Computed values

When C4H4TlI3N2 in P-1, #2 is calculated with r²SCAN+D3(BJ), the theoretical minimum direct band gap is 2.201 eV. When Cd6ZnTe7 in R3m, #160 is calculated with r2SCAN, the theoretical minimum direct band gap is 1.123 eV. When CoRh3Sb4S4 in R3, #146 (lattice parameters set to CoRh3As4S4 values) is calculated with rSCAN, the theoretical minimum direct band gap is 1.314 eV. We ran HSE12s on antiperovskite Ca3SnO in Pm-3m (+1.5% uniaxial strain along [111]) and found that its theoretical minimum direct band gap is 0.412 eV, its strain-induced change in total energy is 1.912 meV/atom and its σ (uniaxial, tension positive) is 1.894 GPa. We ran rMS-RPBEl on RbNa2TcO4 in I-4, #82 and found that its theoretical minimum direct band gap is 1.197 eV. We ran HSE06 on BeZn2SeTe2 in P3m1, #156 and found that its theoretical minimum direct band gap is 1.830 eV and its hole effective mass (harmonic mean over directions) is 0.283 m₀. We ran HSE12s on InBiSSe2 in P3m1, #156 and found that its theoretical minimum direct band gap is 1.324 eV. When RbAlAsH in P63mc, #186 is calculated with PBEsol, the theoretical minimum direct band gap is 2.036 eV. We ran GW (G₀W₀@r²SCAN) on Pb3CdTe4 in R-3m, #166 and found that its theoretical minimum direct band gap is 1.253 eV. When PbBi2S4 in R-3m, #166 (under biaxial strain of -1% in the (0001) plane) is calculated with HSE06, the theoretical minimum direct band gap is 1.386 eV. When C2N2Te3 in Pnma (+3.6% biaxial strain in the (100) plane, other dimensions held) is calculated with HSE06+D3(BJ), the theoretical minimum direct band gap is 2.441 eV. We ran HSE06+D3 on ordered In0.5Al0.5Cl3 in C2, #5 and found that its theoretical minimum direct band gap is 5.417 eV, its Hill shear modulus is 7.88 GPa, its Young's modulus (Voigt–Reuss–Hill average) is 20.34 GPa and its isotropic Poisson ratio (VRH) is 0.291. When BeHg2SSe2 in Imm2, #44 is calculated with sX-LDA, the theoretical minimum direct band gap is 0.631 eV. We ran HSE06 on CuHg2AlTe4 in Pmn21, #31 (under uniaxial strain of -2% in the [100] direction) and found that its theoretical minimum direct band gap is 0.900 eV and its median energy of optical transitions is 4.201 eV. When Rb2MgH4 in I4/mmm, #139 is calculated with DD-RSH-CAM, the theoretical minimum direct band gap is 6.124 eV. When NbCoSi in F-43m, #216 (lattice parameters set to MoCoSi values) is calculated with r2SCAN, the theoretical minimum direct band gap is 1.411 eV.